| Formula | Case | Method | Remark | Vacuum-level shift ΔE_vac from the unmodified surface, with the slab-interior potential as reference [eV] |
|---|---|---|---|---|
| germanium (100)-(2×1) whose dimers each hold one OH and one hydrogen, all OH on the same side of the row, after 3.1 OH per nm² are replaced by fluorine | in-plane supercell area: 1.28 nm2 | r2SCAN+rVV10 | this method missed its lab check on level shifts | 1.02 |
| GaN(10-10), with one NH2 on each top Ga and one H on each top N, after adsorbing 1.0 HCl per nm² | 0.99 nm² cell | HSE06//r2SCAN+rVV10 | - | 0.83 |
| rearranged fluorinated (0001) surface of hexagonal La₂O₃, with F, after O → 2 F exchange at 1.7 O per nm² | in-plane supercell area: 1.20 nm2 | r2SCAN+rVV10 | - | 0.32 |
| hydroxylated α-Al2O3(1-102), with 4.1 terminal OH and 4.1 bridging OH per nm², after replacing 5.8 OH per nm² by F | in-plane supercell area: 1.22 nm2 | RPBE//r2SCAN+rVV10 | a rebuilt layer, which a real surface needn't reach; the starting surface has a lower form | 0.98 |
| SrO-terminated, hydroxylated and reconstructed tetragonal SrTiO₃(001) surface with two-Sr-bridging OH and lattice OH, after exchanging 3.3 OH per nm² for Cl | in-plane supercell area: 1.21 nm2 | RPBE//r2SCAN+rVV10 | - | 2.56 |
| initially unpassivated, dimerized silicon (100) in the buckled p(2×2) structure, after adsorbing 6.8 sulfur atoms per nm² | in-plane supercell area: 1.18 nm2 | rev-vdW-DF2//r2SCAN+rVV10 | a rebuilt layer, which a real surface needn't reach; r2SCAN+rVV10 missed its lab check on level shifts | 0.61 |
| hydroxylated β-Ga₂O₃(010) (5.8 terminal and 5.8 bridging OH/nm²) after adsorption of 4.4 HF/nm² | in-plane supercell area: 1.37 nm2 | RPBE//r2SCAN+rVV10 | a lower structure may exist; the starting surface has a lower form | 0.09 |
| Br-substituted bixbyite Y₂O₃(111) (initially bare, 6.2 O nm⁻² replaced, 2 Br for each) | in-plane supercell area: 1.94 nm2 | r2SCAN+rVV10 | a rebuilt layer, which a real surface needn't reach | 2.44 |
| HF-covered fluorinated anatase TiO₂(001) (4.7 terminal F and 6.2 adsorbed HF per nm²) | in-plane supercell area: 1.28 nm2 | rev-vdW-DF2//r2SCAN+rVV10 | a rebuilt layer, which a real surface needn't reach | -0.42 |
| rearranged form of bare monoclinic ZrO2(001), after replacing 11.2 O per nm² by S | in-plane supercell area: 1.07 nm2 | r2SCAN+rVV10 | a rebuilt layer, which a real surface needn't reach | 0.49 |
| otherwise clean (101̄0) surface of β-Si₃N₄ at an adsorbed HBr coverage of 3.0 nm⁻² | in-plane supercell area: 1.32 nm2 | r2SCAN+rVV10 | a rebuilt layer, which a real surface needn't reach | -0.49 |